{"formula": "trigonal As2CdCuLa", "sg": "P3m1", "xc": "GGA-PBEsol", "remark": "without LO-TO splitting", "top zone-centre optical mode [cm-1]": 198}
{"formula": "SnSi4CGe4", "sg": "I-4m2", "case": "+6.75% shear strain between [110] and [001]", "xc": "r2SCAN meta-GGA", "⟨dNN⟩ [Å]": 2.278, "min. Sn–1NN distance [Å]": 2.542, "longest Sn–X distance (X = first-shell neighbor) [Å]": 2.588}
{"formula": "orthorhombic CoCuRhTi", "sg": "Pmmm", "xc": "mBEEF", "remark": "doubtful: it includes the strain energy of another functional's geometry", "E_form [eV/atom]": -0.44}
{"formula": "orthorhombic GaHg5Mn2", "sg": "Pbam", "xc": "GGA-PBEsol", "remark": "not the ground state", "magnetic moment per atom [μB/atom]": 0.00}
{"formula": "trigonal AuCuNiSn2", "sg": "P3m1", "xc": "PET-OMat-S (machine-learned potential)", "elastic tensor component C44 [GPa]": 30.54, "Poisson's ratio (Hill)": 0.353, "longitudinal sound velocity vl (polycrystalline) [km/s]": 3.775, "transverse elastic wave velocity in the polycrystal [km/s]": 1.801, "Debye characteristic temperature from elastic data [K]": 229.5}
{"formula": "tetragonal CoLaSi", "sg": "P4/nmm", "xc": "MACE-MPA-0 (machine-learned potential)", "mean atomic volume [Å³/atom]": 19.8}
{"formula": "USn", "sg": "R-3m", "xc": "r2SCAN meta-GGA", "electronic DOS in a window of about ±0.2 eV centered on the Fermi energy [states/eV per atom]": 1.291, "average electron speed at the Fermi level [10⁵ m/s]": 3.454, "degree of spin polarisation around EF [%]": 64.38, "maximum site-projected spin moment [μ_B]": 2.122}
{"formula": "hexagonal O2Si", "sg": "P6222", "case": "+0.8% axial strain in the [0001] direction", "xc": "GGA-PBEsol", "remark": "doubtful", "hole effective mass (harmonic mean over directions) [m0]": 2.630}
{"formula": "chalcopyrite MgSiN2", "sg": "I-42d", "case": "+1.2% biaxial strain in the (001) plane", "xc": "LAK", "electron effective mass m* [m0]": 0.44}
{"formula": "CsLaZnF6", "sg": "P312", "xc": "PET-MAD-S 1.6+D3(BJ) (machine-learned potential)", "bulk modulus B [GPa]": 29}
{"formula": "rhombohedral C6GeSi7", "sg": "R3m", "xc": "r2SCAN-L", "remark": "doubtful: it includes the strain energy of another functional's geometry", "E_form [eV/atom]": -0.10}
{"formula": "Ti5W4", "sg": "I4/mmm", "xc": "GGA-PBEsol", "mean atomic volume [Å³/atom]": 15.9}
{"formula": "rhombohedral O6Si2SnZn", "sg": "R-3", "xc": "rev-vdW-DF2", "mean atomic volume [Å³/atom]": 12.7}
{"formula": "tetragonal KNbO3", "case": "+2% (110) biaxial strain, out-of-plane dimension fixed", "xc": "GLLB-SC", "theoretical Eg^dir [eV]": 4.377}
{"formula": "rhombohedral AsBa2GaPd6", "sg": "R-3m", "xc": "HSE12s+SOC", "mean atomic volume [Å³/atom]": 22.1}
{"formula": "tetragonal BaPb2Zn", "sg": "I4/mmm", "xc": "MACE-MPA-0 (machine-learned potential)", "frequency of the lowest Γ-point optical mode (negative values denote imaginary frequencies) [cm-1]": -30.33}
{"formula": "tetragonal AlScSe4Sr", "sg": "P4/nbm", "xc": "HSE06 hybrid DFT", "theoretical Eg^dir [eV]": 3.535}
{"formula": "cubic AuFe4Mo", "sg": "F-43m", "case": "-2% equibiaxial strain in (001)", "xc": "EAM (force field)", "mean atomic volume [Å³/atom]": 12.9}
{"formula": "Cr2BiTe6", "sg": "P-31m", "xc": "DFT-LDA", "electronic DOS in a window of about ±0.2 eV centered on the Fermi energy [states/eV per atom]": 0.526, "degree of spin polarisation around EF [%]": -1.70, "maximum site-projected spin moment [μ_B]": 2.276}
{"formula": "rhombohedral LaN2Zr", "sg": "R-3m", "xc": "SG4", "mean atomic volume [Å³/atom]": 14.2}
{"formula": "cubic Ba6O8Zr", "sg": "Fm-3m", "case": "[110]–[001] shear strain: +6.75%", "xc": "WC", "theoretical Eg^dir [eV]": 2.441}
{"formula": "tetragonal AlLiPdZr", "sg": "P4/nmm", "xc": "PET-OMat-S (machine-learned potential)", "ΔE vs. F-43m order [meV atom⁻¹]": 170.8}
{"formula": "monoclinic IS2", "sg": "C2/m", "xc": "rev-vdW-DF2", "density ρ [g/cc]": 3.939, "⟨dNN⟩ [Å]": 2.411, "cell length a [Å]": 13.53, "b [Å]": 3.603, "cell length c [Å]": 7.142, "lattice parameter β (conventional cell) [°]": 112.3}
{"formula": "monoclinic C4Cl6", "sg": "C2/m", "case": "pressure: 1.5 GPa", "xc": "HSE06+D3", "cell length a [Å]": 7.957, "b [Å]": 9.776, "cell length c [Å]": 5.726, "density ρ [g/cc]": 2.018, "⟨dNN⟩ [Å]": 1.587, "min. Cl–1NN distance [Å]": 1.761}